Relaxed structures from a DFT study of these cases:
- C on N's site with added H near the interface of pseudomorphic Al0.25Ga0.75N on GaN(0001)
- C on N's site near the interface of pseudomorphic Al0.25Ga0.75N on GaN(0001)

They can include metastable forms and reference structures, such as a clean host or a free molecule. Learned potentials proposed many of the starting structures, and made any amorphous part.

A periodic cell (Al20CGa140HN159, charge +1, net moment 1 μB), relaxed in r2SCAN:
321
Lattice="12.7344 0 0 0 11.0283 0 0 0 25.7721" pbc="T T T"
N 3.182 1.84 0.673
N 6.365 1.842 0.718
N 9.549 1.84 0.671
N 12.733 1.841 0.718
N 1.589 4.596 0.718
N 4.776 4.596 0.718
N 7.956 4.596 0.718
N 11.143 4.596 0.717
N 3.182 7.356 0.72
N 6.366 7.354 0.673
N 9.549 7.356 0.716
N 12.733 7.354 0.673
N 1.592 10.11 0.718
N 4.772 10.11 0.719
N 7.959 10.11 0.717
N 11.139 10.11 0.717
Ga 1.595 0.924 1.342
Ga 4.768 0.924 1.342
Ga 7.963 0.924 1.341
Ga 11.136 0.924 1.34
Ga 3.182 3.672 1.342
Ga 9.549 3.672 1.341
Ga 1.585 6.437 1.342
Ga 4.779 6.437 1.342
Ga 7.953 6.438 1.341
Ga 11.146 6.438 1.341
Ga 6.366 9.186 1.341
Ga 12.732 9.186 1.341
Ga 6.366 3.678 1.353
Ga 12.733 3.678 1.353
Ga 3.182 9.192 1.353
Ga 9.549 9.191 1.351
N 1.592 0.921 3.298
N 4.771 0.921 3.298
N 7.959 0.92 3.296
N 11.139 0.92 3.296
N 3.182 3.674 3.299
N 6.365 3.676 3.305
N 9.549 3.674 3.296
N 12.733 3.676 3.305
N 1.588 6.433 3.298
N 4.776 6.433 3.298
N 7.955 6.434 3.297
N 11.142 6.434 3.296
N 3.182 9.19 3.305
N 6.365 9.188 3.297
N 9.549 9.19 3.302
N 12.732 9.188 3.296
Ga 3.182 1.838 3.935
Ga 6.366 1.837 3.93
Ga 9.549 1.838 3.932
Ga 12.732 1.837 3.93
Ga 1.591 4.595 3.931
Ga 4.773 4.595 3.932
Ga 7.959 4.596 3.93
Ga 11.14 4.596 3.93
Ga 3.182 7.35 3.929
Ga 6.366 7.352 3.933
Ga 9.549 7.351 3.929
Ga 12.732 7.351 3.933
Ga 1.589 10.11 3.929
Ga 4.775 10.11 3.929
Ga 7.957 10.11 3.928
Ga 11.141 10.11 3.928
N 3.182 1.837 5.894
N 6.366 1.837 5.889
N 9.549 1.837 5.887
N 12.732 1.837 5.889
N 1.591 4.593 5.891
N 4.772 4.593 5.891
N 7.958 4.594 5.888
N 11.14 4.594 5.888
N 3.182 7.348 5.888
N 6.365 7.349 5.889
N 12.733 7.349 5.889
N 9.549 7.351 5.886
N 1.589 10.108 5.887
N 4.775 10.108 5.887
N 7.958 10.108 5.885
N 11.14 10.108 5.885
Ga 1.588 0.916 6.517
Ga 4.775 0.916 6.517
Ga 7.958 0.916 6.516
Ga 11.139 0.916 6.515
Ga 3.182 3.675 6.522
Ga 6.367 3.676 6.518
Ga 9.549 3.675 6.518
Ga 12.731 3.676 6.517
Ga 1.589 6.431 6.519
Ga 4.774 6.431 6.519
Ga 7.959 6.431 6.518
Ga 11.139 6.431 6.518
Ga 3.182 9.187 6.512
Ga 6.368 9.188 6.515
Ga 9.549 9.188 6.517
Ga 12.73 9.188 6.514
N 1.588 0.914 8.479
N 4.775 0.914 8.48
N 7.959 0.916 8.473
N 11.138 0.915 8.473
N 3.182 3.673 8.49
N 6.366 3.676 8.481
N 9.549 3.673 8.477
N 12.732 3.676 8.481
N 1.589 6.429 8.481
N 4.774 6.429 8.48
N 7.959 6.43 8.476
N 11.138 6.43 8.476
N 3.182 9.183 8.471
N 6.369 9.186 8.472
N 9.548 9.188 8.478
N 12.728 9.185 8.471
Ga 3.181 1.828 9.095
Ga 6.372 1.835 9.099
Ga 9.549 1.835 9.105
Ga 12.725 1.835 9.098
Ga 1.586 4.595 9.106
Ga 4.778 4.596 9.105
Ga 7.962 4.595 9.107
Ga 11.137 4.595 9.108
Ga 3.182 7.348 9.104
Ga 6.37 7.35 9.103
Ga 9.549 7.35 9.109
Ga 12.728 7.349 9.103
Ga 1.586 10.097 9.094
Ga 4.776 10.097 9.095
Ga 7.958 10.108 9.106
Ga 11.14 10.107 9.106
N 3.181 1.823 11.077
N 6.373 1.836 11.059
N 9.548 1.837 11.063
N 12.722 1.836 11.057
N 1.596 4.591 11.088
N 4.77 4.592 11.087
N 7.961 4.595 11.068
N 11.139 4.595 11.068
N 3.182 7.346 11.066
N 6.37 7.347 11.059
N 9.549 7.348 11.069
N 12.729 7.345 11.059
N 1.584 10.09 11.05
N 4.778 10.092 11.053
N 7.956 10.11 11.067
N 11.141 10.109 11.066
Ga 3.184 3.661 11.626
Ga 1.562 0.893 11.658
Ga 4.798 0.895 11.66
Ga 7.963 0.917 11.704
Ga 11.133 0.916 11.703
Ga 6.377 3.671 11.69
Ga 9.55 3.671 11.702
Ga 12.722 3.669 11.69
Ga 1.586 6.444 11.698
Ga 4.778 6.446 11.696
Ga 7.959 6.432 11.705
Ga 11.139 6.431 11.705
Ga 3.18 9.187 11.687
Ga 6.372 9.183 11.697
Ga 9.549 9.188 11.693
Ga 12.724 9.181 11.697
N 1.574 0.89 13.609
N 4.779 0.896 13.616
N 6.374 3.675 13.641
N 12.726 3.673 13.641
N 3.18 9.194 13.639
N 9.547 9.191 13.643
N 7.986 0.943 13.668
N 11.107 0.94 13.667
N 9.549 3.638 13.664
N 3.182 3.697 13.711
N 7.929 6.448 13.668
N 11.168 6.446 13.668
N 1.55 6.483 13.66
N 4.814 6.489 13.658
N 6.379 9.157 13.66
N 12.715 9.151 13.659
Al 3.172 1.64 14.15
Ga 6.364 1.836 14.282
Al 9.548 1.84 14.272
Ga 12.73 1.833 14.283
Ga 7.973 4.596 14.288
Ga 11.128 4.594 14.289
Ga 1.5 4.671 14.293
Ga 4.872 4.68 14.293
Ga 3.181 7.364 14.292
Al 6.385 7.37 14.273
Ga 9.549 7.355 14.287
Al 12.713 7.364 14.274
Ga 1.569 10.076 14.284
Ga 4.789 10.08 14.281
Ga 7.963 10.116 14.284
Ga 11.133 10.113 14.284
H 3.206 3.371 14.707
C 3.168 1.905 16.093
N 9.55 1.842 16.167
N 0.018 1.872 16.238
N 6.345 1.878 16.239
N 1.556 4.608 16.241
N 4.824 4.622 16.24
N 7.929 4.577 16.242
N 11.177 4.573 16.242
N 3.184 7.394 16.242
N 6.375 7.366 16.165
N 9.55 7.39 16.242
N 12.725 7.354 16.166
N 1.609 10.069 16.238
N 4.744 10.085 16.238
N 7.989 10.1 16.241
N 11.108 10.095 16.241
Al 9.549 9.192 16.848
Ga 1.605 0.882 16.875
Ga 4.779 0.891 16.889
Ga 7.968 0.922 16.857
Ga 11.136 0.919 16.856
Al 0.009 3.68 16.853
Ga 3.2 3.71 16.902
Al 6.364 3.689 16.853
Ga 9.553 3.672 16.857
Ga 7.955 6.439 16.854
Ga 11.146 6.435 16.854
Ga 1.581 6.459 16.863
Ga 4.789 6.466 16.863
Al 3.178 9.188 16.851
Ga 6.378 9.185 16.86
Ga 12.72 9.177 16.859
N 0.004 3.681 18.739
N 6.363 3.683 18.739
N 3.181 9.196 18.738
N 9.548 9.196 18.736
N 1.62 0.934 18.82
N 4.744 0.938 18.822
N 7.989 0.946 18.804
N 11.109 0.944 18.804
N 9.55 3.643 18.807
N 3.185 3.664 18.838
N 1.556 6.463 18.811
N 4.809 6.466 18.812
N 7.924 6.457 18.806
N 11.174 6.456 18.806
N 6.366 9.16 18.809
N 12.73 9.156 18.809
Al 3.179 1.849 19.419
Al 9.55 1.845 19.416
Ga 6.37 1.857 19.426
Ga 12.732 1.851 19.423
Ga 1.58 4.606 19.432
Ga 4.788 4.609 19.435
Ga 7.954 4.598 19.419
Ga 11.148 4.596 19.419
Ga 3.182 7.365 19.425
Al 6.37 7.36 19.421
Ga 9.55 7.364 19.418
Al 12.729 7.357 19.42
Ga 1.594 10.103 19.429
Ga 4.766 10.101 19.43
Ga 7.965 10.112 19.42
Ga 11.133 10.111 19.42
N 3.182 1.844 21.304
N 9.549 1.842 21.3
N 6.367 7.358 21.304
N 12.732 7.357 21.304
N 6.366 1.882 21.375
N 12.733 1.881 21.373
N 1.555 4.583 21.38
N 4.811 4.584 21.382
N 7.925 4.58 21.371
N 11.174 4.58 21.371
N 3.182 7.395 21.376
N 9.55 7.395 21.37
N 1.623 10.092 21.378
N 4.74 10.093 21.378
N 7.99 10.096 21.372
N 11.108 10.095 21.372
Ga 1.597 0.927 21.982
Ga 4.766 0.928 21.983
Ga 7.965 0.928 21.982
Ga 11.134 0.927 21.982
Ga 3.182 3.675 21.983
Al 6.368 3.682 21.986
Ga 9.55 3.672 21.98
Al 12.732 3.681 21.985
Ga 1.582 6.444 21.986
Ga 4.782 6.445 21.987
Ga 7.952 6.441 21.981
Ga 11.147 6.441 21.981
Al 3.181 9.193 21.988
Ga 6.367 9.187 21.984
Al 9.549 9.194 21.98
Ga 12.731 9.186 21.984
N 1.625 0.943 23.934
N 4.739 0.943 23.935
N 7.992 0.943 23.934
N 11.106 0.942 23.933
N 3.182 3.639 23.935
N 9.549 3.639 23.933
N 6.366 3.679 23.874
N 12.732 3.679 23.873
N 1.555 6.457 23.937
N 4.809 6.458 23.938
N 7.923 6.456 23.934
N 11.176 6.456 23.933
N 3.182 9.193 23.875
N 6.366 9.154 23.935
N 9.549 9.193 23.87
N 12.732 9.153 23.935
Al 3.182 1.841 24.548
Ga 6.366 1.846 24.54
Al 9.55 1.841 24.547
Ga 12.733 1.845 24.539
Ga 1.586 4.596 24.54
Ga 4.778 4.596 24.54
Ga 7.954 4.596 24.539
Ga 11.145 4.596 24.539
Ga 3.182 7.36 24.542
Al 6.367 7.355 24.549
Ga 9.549 7.36 24.538
Al 12.732 7.355 24.548
Ga 1.593 10.111 24.54
Ga 4.77 10.111 24.54
Ga 7.962 10.11 24.539
Ga 11.136 10.11 24.539

A periodic cell (Al20CGa140HN159, charge +1, net moment 1 μB), relaxed in r2SCAN:
321
Lattice="12.7344 0 0 0 11.0283 0 0 0 25.7721" pbc="T T T"
N 3.178 1.841 0.668
N 6.362 1.843 0.713
N 9.544 1.841 0.667
N 12.728 1.843 0.713
N 1.585 4.597 0.714
N 4.772 4.598 0.712
N 7.952 4.598 0.712
N 11.138 4.598 0.714
N 3.178 7.358 0.715
N 6.362 7.356 0.667
N 9.545 7.357 0.712
N 12.728 7.355 0.67
N 1.588 10.112 0.713
N 4.769 10.112 0.713
N 7.955 10.112 0.711
N 11.134 10.111 0.714
Ga 1.592 0.925 1.334
Ga 4.765 0.925 1.334
Ga 7.959 0.925 1.334
Ga 11.132 0.925 1.334
Ga 3.179 3.674 1.334
Ga 6.362 3.679 1.345
Ga 9.545 3.673 1.334
Ga 12.729 3.679 1.346
Ga 1.581 6.439 1.335
Ga 4.776 6.439 1.333
Ga 7.949 6.439 1.334
Ga 11.142 6.439 1.335
Ga 3.179 9.194 1.346
Ga 6.362 9.188 1.334
Ga 9.545 9.193 1.346
Ga 12.729 9.187 1.334
N 1.59 0.922 3.291
N 4.77 0.922 3.291
N 7.957 0.922 3.291
N 11.137 0.922 3.291
N 3.18 3.676 3.291
N 6.364 3.678 3.298
N 9.547 3.676 3.291
N 12.73 3.678 3.299
N 1.586 6.436 3.292
N 4.774 6.436 3.291
N 7.954 6.436 3.291
N 11.14 6.436 3.292
N 3.18 9.193 3.299
N 6.364 9.19 3.291
N 9.547 9.192 3.298
N 12.73 9.19 3.292
Ga 3.179 1.841 3.931
Ga 6.362 1.84 3.928
Ga 9.546 1.841 3.931
Ga 12.729 1.839 3.928
Ga 1.588 4.598 3.928
Ga 4.77 4.598 3.927
Ga 7.955 4.598 3.928
Ga 11.137 4.598 3.928
Ga 3.179 7.353 3.927
Ga 6.363 7.354 3.931
Ga 9.546 7.354 3.929
Ga 12.729 7.354 3.932
Ga 1.585 10.112 3.928
Ga 4.771 10.112 3.928
Ga 7.954 10.112 3.928
Ga 11.138 10.112 3.928
N 0 1.837 5.882
N 3.184 1.838 5.884
N 6.368 1.837 5.882
N 9.552 1.838 5.884
N 1.592 4.595 5.882
N 4.775 4.595 5.882
N 7.961 4.596 5.882
N 11.142 4.595 5.882
N -0.001 7.351 5.884
N 3.183 7.351 5.881
N 6.368 7.351 5.883
N 9.551 7.352 5.883
N 1.591 10.109 5.882
N 4.776 10.109 5.882
N 7.96 10.109 5.882
N 11.142 10.109 5.882
Ga 1.592 0.918 6.52
Ga 4.777 0.918 6.52
Ga 7.961 0.918 6.52
Ga 11.144 0.918 6.521
Ga 0 3.676 6.52
Ga 3.184 3.676 6.52
Ga 6.369 3.677 6.518
Ga 9.552 3.676 6.522
Ga 1.593 6.433 6.521
Ga 4.776 6.433 6.52
Ga 7.961 6.432 6.522
Ga 11.143 6.432 6.523
Ga 0 9.189 6.521
Ga 3.184 9.188 6.518
Ga 6.37 9.189 6.519
Ga 9.552 9.189 6.522
N 1.593 0.917 8.473
N 4.78 0.916 8.472
N 7.964 0.916 8.471
N 11.145 0.916 8.472
N 0.001 3.675 8.473
N 3.186 3.676 8.473
N 6.372 3.677 8.471
N 9.554 3.675 8.474
N 1.593 6.432 8.472
N 4.777 6.433 8.471
N 7.962 6.431 8.474
N 11.144 6.431 8.475
N 0 9.188 8.472
N 3.185 9.186 8.47
N 6.372 9.187 8.47
N 9.553 9.188 8.476
Ga -0.001 1.837 9.111
Ga 3.185 1.837 9.107
Ga 6.374 1.838 9.105
Ga 9.554 1.837 9.113
Ga 1.592 4.596 9.111
Ga 4.778 4.597 9.108
Ga 7.963 4.595 9.115
Ga 11.143 4.594 9.118
Ga 3.184 7.349 9.114
Ga 6.369 7.35 9.112
Ga 9.552 7.349 9.117
Ga 0 7.351 9.114
Ga 1.591 10.105 9.108
Ga 4.778 10.103 9.105
Ga 7.96 10.108 9.114
Ga 11.145 10.108 9.116
N 0.002 1.834 11.063
N 3.192 1.833 11.06
N 6.383 1.837 11.055
N 9.558 1.836 11.062
N 1.596 4.595 11.063
N 4.783 4.597 11.059
N 7.968 4.594 11.068
N 11.147 4.592 11.071
N 0.003 7.348 11.064
N 3.187 7.345 11.067
N 6.373 7.347 11.061
N 9.555 7.346 11.069
N 1.592 10.1 11.059
N 4.783 10.096 11.055
N 7.961 10.108 11.066
N 11.149 10.108 11.068
Ga 1.591 0.909 11.689
Ga 4.797 0.906 11.67
Ga 7.97 0.917 11.707
Ga 11.146 0.916 11.711
Ga 0.007 3.671 11.704
Ga 3.191 3.681 11.689
Ga 6.373 3.676 11.697
Ga 9.557 3.671 11.712
Ga 1.594 6.431 11.711
Ga 4.782 6.432 11.711
Ga 7.963 6.431 11.712
Ga 11.148 6.429 11.713
Ga 0.003 9.184 11.712
Ga 3.186 9.185 11.696
Ga 6.374 9.182 11.707
Ga 9.555 9.187 11.7
N 1.632 0.924 13.64
N 4.793 0.909 13.62
N 3.199 3.638 13.641
N 6.371 3.676 13.642
N 3.184 9.188 13.642
N 9.553 9.186 13.644
N 8.001 0.934 13.663
N 11.118 0.933 13.669
N 9.557 3.638 13.669
N 0.013 3.668 13.652
N 1.565 6.447 13.669
N 7.931 6.448 13.668
N 11.176 6.445 13.669
N 4.809 6.45 13.667
N 6.374 9.148 13.662
N 0.001 9.15 13.668
Al 3.241 1.804 14.143
Ga 0.007 1.825 14.292
Ga 6.384 1.839 14.278
Al 9.557 1.837 14.275
Ga 1.606 4.595 14.292
Ga 4.779 4.595 14.292
Ga 7.965 4.594 14.288
Ga 11.151 4.589 14.292
Al 0 7.348 14.276
Al 6.372 7.35 14.274
Ga 9.553 7.349 14.289
Ga 3.186 7.351 14.289
Ga 1.591 10.106 14.293
Ga 4.782 10.095 14.278
Ga 7.962 10.107 14.285
Ga 11.143 10.105 14.29
H 2.272 2.373 15.647
N 9.538 1.84 16.167
C 3.097 1.887 16.176
N 6.358 1.882 16.233
N 4.825 4.617 16.248
N 7.93 4.581 16.243
N 11.175 4.572 16.246
N 12.721 7.346 16.168
N 3.181 7.393 16.244
N 6.371 7.369 16.166
N 9.547 7.388 16.244
N 1.595 10.058 16.249
N 4.733 10.098 16.234
N 7.983 10.098 16.24
N 11.099 10.09 16.245
N 12.719 1.86 16.255
N 1.566 4.593 16.255
Ga 4.752 0.935 16.814
Ga 7.954 0.928 16.847
Al 6.367 3.688 16.844
Ga 9.549 3.669 16.85
Ga 7.949 6.441 16.849
Al 3.171 9.191 16.845
Ga 6.361 9.196 16.847
Al 9.54 9.191 16.845
Ga 1.554 0.856 16.923
Ga 11.118 0.922 16.851
Al 0.004 3.672 16.854
Ga 3.222 3.74 16.925
Ga 1.577 6.447 16.852
Ga 11.141 6.43 16.851
Ga 4.788 6.463 16.853
Ga 12.711 9.167 16.854
N 6.357 3.686 18.737
N 12.729 3.678 18.746
N 3.17 9.197 18.738
N 9.537 9.195 18.737
N 7.975 0.946 18.803
N 11.092 0.941 18.809
N 4.718 0.953 18.78
N 9.542 3.642 18.806
N 1.548 6.463 18.811
N 4.803 6.467 18.811
N 7.916 6.459 18.806
N 11.165 6.453 18.808
N 6.354 9.165 18.803
N 12.717 9.152 18.812
N 1.592 0.925 18.861
N 3.18 3.672 18.862
Al 3.163 1.85 19.409
Al 9.534 1.843 19.41
Ga 12.709 1.85 19.429
Ga 6.348 1.852 19.402
Ga 1.569 4.609 19.43
Ga 4.786 4.613 19.434
Ga 7.946 4.598 19.41
Ga 11.138 4.595 19.413
Ga 3.175 7.366 19.414
Al 6.36 7.365 19.411
Ga 9.541 7.363 19.411
Al 12.72 7.355 19.415
Ga 1.58 10.093 19.435
Ga 4.754 10.12 19.403
Ga 7.953 10.114 19.409
Ga 11.122 10.11 19.414
N 3.173 1.844 21.302
N 9.538 1.843 21.3
N 6.359 7.361 21.301
N 12.723 7.356 21.305
N 6.353 1.882 21.363
N 12.719 1.883 21.384
N 1.546 4.585 21.384
N 4.805 4.587 21.386
N 7.917 4.582 21.369
N 11.165 4.581 21.372
N 3.175 7.396 21.373
N 9.541 7.395 21.37
N 1.613 10.088 21.387
N 4.731 10.099 21.364
N 7.982 10.097 21.368
N 11.098 10.095 21.373
Ga 1.587 0.927 21.973
Ga 4.757 0.93 21.972
Ga 7.952 0.929 21.969
Ga 11.121 0.927 21.977
Ga 3.175 3.676 21.972
Al 6.361 3.681 21.976
Ga 9.541 3.674 21.972
Al 12.722 3.683 21.982
Ga 1.576 6.446 21.978
Ga 4.775 6.448 21.978
Ga 7.943 6.443 21.971
Ga 11.138 6.441 21.973
Al 3.176 9.195 21.977
Ga 6.356 9.192 21.969
Al 9.539 9.195 21.972
Ga 12.72 9.185 21.979
N 1.617 0.944 23.932
N 4.732 0.944 23.93
N 7.984 0.944 23.928
N 11.097 0.943 23.934
N 3.175 3.641 23.932
N 9.542 3.641 23.931
N 6.36 3.68 23.869
N 12.724 3.682 23.874
N 1.549 6.46 23.936
N 4.802 6.46 23.935
N 7.915 6.458 23.93
N 11.168 6.458 23.932
N 3.177 9.195 23.871
N 6.358 9.156 23.928
N 9.541 9.195 23.867
N 12.723 9.154 23.936
Al 3.174 1.843 24.538
Ga 6.358 1.847 24.53
Al 9.54 1.843 24.538
Ga 12.724 1.846 24.53
Ga 1.58 4.598 24.53
Ga 4.771 4.598 24.528
Ga 7.947 4.598 24.529
Ga 11.136 4.598 24.531
Ga 3.176 7.362 24.532
Al 6.359 7.359 24.538
Ga 9.541 7.361 24.529
Al 12.725 7.357 24.541
Ga 1.587 10.112 24.529
Ga 4.764 10.113 24.53
Ga 7.953 10.113 24.527
Ga 11.128 10.112 24.531

A periodic cell (Al20CGa140HN159, charge +2), relaxed in r2SCAN:
321
Lattice="12.7344 0 0 0 11.0283 0 0 0 25.7721" pbc="T T T"
N 0.003 1.839 0.715
N 3.187 1.836 0.671
N 6.37 1.837 0.719
N 9.554 1.836 0.67
N 1.593 4.592 0.715
N 4.78 4.593 0.717
N 7.962 4.593 0.718
N 11.148 4.593 0.714
N 0.003 7.35 0.668
N 3.185 7.353 0.717
N 6.371 7.351 0.674
N 9.554 7.352 0.715
N 1.596 10.106 0.715
N 4.776 10.106 0.717
N 7.964 10.106 0.716
N 11.144 10.107 0.713
Ga 1.6 0.92 1.337
Ga 4.773 0.92 1.338
Ga 7.968 0.919 1.338
Ga 11.141 0.92 1.336
Ga 0.003 3.674 1.349
Ga 3.187 3.668 1.337
Ga 6.371 3.674 1.349
Ga 9.555 3.668 1.337
Ga 1.589 6.434 1.337
Ga 4.784 6.435 1.338
Ga 7.958 6.435 1.339
Ga 11.151 6.434 1.336
Ga 0.003 9.182 1.336
Ga 3.186 9.188 1.35
Ga 6.371 9.183 1.338
Ga 9.554 9.188 1.347
N 1.591 0.92 3.293
N 4.771 0.92 3.295
N 7.958 0.92 3.294
N 11.138 0.92 3.293
N 3.181 3.674 3.294
N 6.364 3.676 3.302
N 9.548 3.674 3.293
N 12.732 3.676 3.301
N 1.588 6.434 3.294
N 4.775 6.435 3.295
N 7.955 6.435 3.295
N 11.142 6.435 3.293
N 3.181 9.19 3.302
N 6.365 9.189 3.295
N 9.548 9.191 3.3
N 12.732 9.188 3.292
Ga 3.18 1.838 3.933
Ga 6.363 1.837 3.93
Ga 9.547 1.838 3.932
Ga 12.73 1.837 3.928
Ga 1.589 4.596 3.929
Ga 4.771 4.596 3.93
Ga 7.956 4.596 3.929
Ga 11.138 4.596 3.929
Ga 3.18 7.351 3.93
Ga 6.364 7.352 3.933
Ga 9.547 7.352 3.929
Ga 12.73 7.352 3.932
Ga 1.587 10.11 3.928
Ga 4.773 10.11 3.93
Ga 7.955 10.11 3.93
Ga 11.139 10.11 3.928
N 3.178 1.841 5.887
N 6.361 1.84 5.885
N 9.544 1.84 5.884
N 12.729 1.84 5.883
N 1.587 4.598 5.885
N 4.769 4.598 5.885
N 7.953 4.598 5.884
N 11.136 4.598 5.883
N 3.179 7.354 5.885
N 6.362 7.355 5.887
N 9.544 7.355 5.883
N 12.729 7.355 5.885
N 1.586 10.112 5.883
N 4.771 10.112 5.885
N 7.953 10.112 5.884
N 11.136 10.111 5.882
Ga 1.587 0.92 6.519
Ga 4.771 0.921 6.521
Ga 7.953 0.92 6.521
Ga 11.136 0.92 6.518
Ga 3.179 3.679 6.521
Ga 6.362 3.678 6.521
Ga 9.544 3.678 6.52
Ga 12.728 3.679 6.518
Ga 1.587 6.436 6.521
Ga 4.771 6.435 6.521
Ga 7.954 6.435 6.522
Ga 11.136 6.436 6.518
Ga 3.179 9.193 6.52
Ga 6.363 9.193 6.522
Ga 9.546 9.192 6.521
Ga 12.729 9.194 6.519
N 1.583 0.922 8.472
N 4.766 0.923 8.476
N 7.947 0.922 8.474
N 11.129 0.921 8.469
N 3.173 3.681 8.476
N 6.356 3.68 8.477
N 9.537 3.679 8.471
N 12.722 3.68 8.474
N 1.582 6.439 8.474
N 4.767 6.437 8.474
N 7.949 6.436 8.475
N 11.13 6.438 8.469
N 3.175 9.195 8.474
N 6.357 9.194 8.476
N 9.54 9.194 8.475
N 12.724 9.196 8.47
Ga 3.172 1.841 9.107
Ga 6.357 1.841 9.111
Ga 9.539 1.841 9.108
Ga 12.72 1.837 9.101
Ga 1.579 4.601 9.107
Ga 4.765 4.6 9.111
Ga 7.948 4.6 9.113
Ga 11.125 4.602 9.104
Ga 3.176 7.356 9.11
Ga 6.357 7.356 9.113
Ga 9.539 7.355 9.112
Ga 12.72 7.359 9.104
Ga 1.58 10.111 9.109
Ga 4.766 10.112 9.111
Ga 7.947 10.113 9.114
Ga 11.132 10.113 9.111
N 3.171 1.844 11.064
N 6.356 1.841 11.067
N 9.536 1.841 11.058
N 12.717 1.834 11.052
N 1.575 4.605 11.065
N 4.762 4.603 11.068
N 7.945 4.601 11.067
N 11.118 4.604 11.055
N 3.178 7.358 11.063
N 6.356 7.357 11.064
N 9.537 7.354 11.065
N 12.716 7.362 11.052
N 1.579 10.112 11.062
N 4.767 10.115 11.067
N 7.945 10.115 11.067
N 11.131 10.114 11.064
Ga 1.572 0.92 11.691
Ga 4.766 0.923 11.697
Ga 7.949 0.922 11.709
Ga 11.125 0.921 11.703
Ga 3.171 3.685 11.688
Ga 6.356 3.679 11.699
Ga 9.534 3.676 11.701
Ga 12.704 3.673 11.666
Ga 4.768 6.44 11.71
Ga 7.947 6.439 11.707
Ga 11.13 6.439 11.702
Ga 1.577 6.455 11.682
Ga 3.173 9.197 11.698
Ga 6.358 9.192 11.709
Ga 9.539 9.194 11.695
Ga 12.72 9.195 11.705
N 1.596 0.938 13.646
N 6.349 3.678 13.649
N 12.69 3.67 13.607
N 1.546 6.484 13.638
N 3.173 9.198 13.647
N 9.539 9.193 13.641
N 4.735 0.942 13.658
N 7.975 0.938 13.666
N 11.094 0.938 13.661
N 9.529 3.639 13.658
N 3.153 3.668 13.66
N 4.797 6.453 13.673
N 7.918 6.454 13.665
N 11.162 6.455 13.662
N 6.358 9.157 13.666
N 12.72 9.163 13.663
Al 3.156 1.845 14.231
Ga 1.529 4.629 14.166
Ga 6.357 1.839 14.293
Al 9.536 1.839 14.269
Ga 12.712 1.839 14.276
Ga 4.761 4.599 14.284
Ga 7.948 4.6 14.277
Ga 11.112 4.599 14.271
Ga 3.176 7.359 14.279
Al 6.362 7.356 14.274
Ga 9.54 7.357 14.283
Al 12.717 7.365 14.264
Ga 1.578 10.115 14.286
Ga 4.769 10.112 14.286
Ga 7.95 10.111 14.285
Ga 11.128 10.113 14.281
N 1.338 4.652 16.129
C 3.191 1.848 16.209
N 9.547 1.835 16.164
N 12.699 1.873 16.237
H 1.99 3.873 16.246
N 7.952 4.59 16.233
N 11.116 4.588 16.229
N 12.729 7.348 16.161
N 3.186 7.378 16.241
N 6.38 7.354 16.168
N 9.55 7.394 16.238
N 1.608 10.083 16.245
N 4.761 10.059 16.243
N 7.994 10.089 16.242
N 11.106 10.086 16.238
N 6.395 1.871 16.252
N 4.894 4.618 16.251
Ga 1.574 0.924 16.849
Ga 11.118 0.908 16.847
Al 6.449 3.676 16.848
Al 12.61 3.659 16.846
Ga 11.137 6.441 16.845
Al 3.181 9.192 16.842
Al 9.55 9.188 16.844
Ga 12.723 9.179 16.845
Ga 4.79 0.88 16.854
Ga 7.976 0.912 16.854
Ga 9.536 3.661 16.85
Ga 7.962 6.441 16.851
Ga 1.584 6.469 16.852
Ga 4.801 6.464 16.866
Ga 6.383 9.175 16.852
Ga 3.624 3.486 17.049
N 0.004 3.672 18.727
N 6.38 3.673 18.743
N 3.19 9.185 18.737
N 9.557 9.187 18.736
N 1.623 0.934 18.826
N 4.767 0.921 18.835
N 8.004 0.933 18.811
N 11.114 0.932 18.805
N 9.559 3.632 18.808
N 1.568 6.442 18.797
N 7.935 6.447 18.808
N 11.181 6.448 18.802
N 4.822 6.458 18.819
N 0.005 9.145 18.803
N 6.38 9.148 18.81
N 3.236 3.648 18.892
Al 3.196 1.807 19.438
Ga 6.385 1.837 19.425
Al 9.558 1.833 19.416
Ga 12.732 1.84 19.416
Ga 1.589 4.589 19.407
Ga 7.971 4.592 19.423
Ga 11.15 4.594 19.418
Al 0.003 7.346 19.408
Ga 3.192 7.356 19.419
Al 6.385 7.356 19.42
Ga 9.559 7.357 19.413
Ga 1.601 10.094 19.412
Ga 4.783 10.09 19.422
Ga 7.975 10.103 19.417
Ga 11.142 10.1 19.413
Ga 4.835 4.623 19.477
N 3.193 1.828 21.32
N 9.56 1.834 21.304
N 0.01 7.346 21.297
N 6.378 7.349 21.308
N 0.008 1.872 21.372
N 6.379 1.874 21.382
N 1.569 4.569 21.363
N 4.829 4.58 21.409
N 7.938 4.572 21.377
N 11.185 4.573 21.37
N 3.191 7.384 21.373
N 9.56 7.386 21.371
N 1.631 10.085 21.371
N 4.752 10.082 21.379
N 8.001 10.087 21.374
N 11.118 10.085 21.37
Ga 1.602 0.915 21.981
Ga 4.783 0.914 21.983
Ga 7.976 0.917 21.98
Ga 11.142 0.916 21.976
Al 0.008 3.672 21.975
Ga 3.193 3.664 21.98
Al 6.386 3.67 21.995
Ga 9.562 3.663 21.978
Ga 1.593 6.431 21.975
Ga 4.793 6.445 21.992
Ga 7.964 6.434 21.98
Ga 11.157 6.434 21.974
Ga 0.005 9.176 21.973
Al 3.19 9.184 21.978
Ga 6.379 9.179 21.98
Al 9.559 9.185 21.976
N 1.631 0.934 23.935
N 4.748 0.934 23.938
N 8 0.935 23.936
N 11.115 0.935 23.932
N 3.189 3.633 23.935
N 9.558 3.633 23.934
N 0.007 3.672 23.868
N 6.377 3.672 23.883
N 1.563 6.448 23.931
N 7.931 6.45 23.936
N 11.183 6.449 23.931
N 4.815 6.453 23.943
N 0.006 9.146 23.93
N 6.373 9.147 23.936
N 3.188 9.187 23.872
N 9.557 9.187 23.869
Ga 0.005 1.839 24.533
Al 3.189 1.834 24.542
Ga 6.374 1.837 24.538
Al 9.557 1.835 24.543
Ga 1.594 4.589 24.534
Ga 4.785 4.59 24.536
Ga 7.964 4.591 24.538
Ga 11.153 4.59 24.532
Al 0.005 7.347 24.54
Al 6.374 7.35 24.547
Ga 3.187 7.353 24.536
Ga 9.557 7.353 24.533
Ga 1.599 10.102 24.534
Ga 4.777 10.102 24.535
Ga 7.969 10.103 24.534
Ga 11.145 10.103 24.531
